Computed values

| crystal | symmetry | case | method | remark | highest phonon wavenumber at q = 0 (without LO–TO splitting) [1/cm] |
|---|---|---|---|---|---|
| Mo2V5 | I4/mmm | at 2.5 GPa | PBEsol | without LO-TO splitting | 301 |
| Al2HgSe4 | P-42m | - | HSE06 | without LO-TO splitting | 401 |
| SrLiAs | P63/mmc | - | PBEsol+D3(BJ) | without LO-TO splitting | 417 |
| In2ScGaN4 | C2/m | - | r2SCAN | without LO-TO splitting | 619 |
| Al5P2As2Sb | R3m | at 1.5 GPa | MACE-MPA-0 (machine-learned potential) | without LO-TO splitting | 448 |
| Cu2LuLaO2Se2 | P4mm | uniaxial strain ε = -1.6% along [100] | PBEsol | without LO-TO splitting | 501 |
| GaFeMn2 | F-43m | - | MACE-MPA-0 (machine-learned potential) | without LO-TO splitting | 240 |
| PdYLiGe | F-43m | - | PBEsol | without LO-TO splitting | 345 |
| AgSrSi | I-4m2 | - | PBEsol | without LO-TO splitting | 381 |
| α-lead monoxide | - | - | r2SCAN+rVV10 | without LO-TO splitting | 422 |
| ordered Ta0.5Nb0.5Mo2 | P-3m1 | - | PET-OMat-S (machine-learned potential) | without LO-TO splitting | 249 |
| D022 Pd3Nb | I4/mmm | - | HSE06 | without LO-TO splitting | 213 |
| SnGe2SiS8 | P-4 | - | PET-OMat-S (machine-learned potential) | without LO-TO splitting | 512 |
| ordered Mg0.8Zn0.2Se | I-4m2 | - | PBEsol | without LO-TO splitting | 334 |
| LaPt2Cu2 | P4/mmm | - | vdW-DF3-opt2 | without LO-TO splitting | 242 |
| ruthenium metal (Ru) | - | uniaxial strain ε = +2% along [1-100] | GFN1-xTB (tight binding) | without LO-TO splitting | 197 |
| SrGeSe2 | Cm | - | PET-OMAD-S (machine-learned potential) | without LO-TO splitting | 182 |
| Sc2HfPt3 | Immm | - | SevenNet-l3i5 (machine-learned potential) | without LO-TO splitting | 188 |
| CuZr2H2 | I4/mmm | - | PBEsol | without LO-TO splitting | 1170 |
| rock-salt scandium phosphide | - | - | LDA | without LO-TO splitting | 333 |
| CdLiRbO2 | C2/m | under biaxial strain of +2% in the (001) plane | PBEsol | without LO-TO splitting | 480 |
| SnHf2 | Cmmm | under biaxial strain of -1% in the (100) plane | PBEsol | without LO-TO splitting | 181 |
| Cu4Pd3Ir | P4/mmm | - | MACE-MPA-0 (machine-learned potential) | without LO-TO splitting | 210 |
| magnesium telluride (MgTe) | R3m | at 1.5 GPa | r2SCAN | without LO-TO splitting | 284 |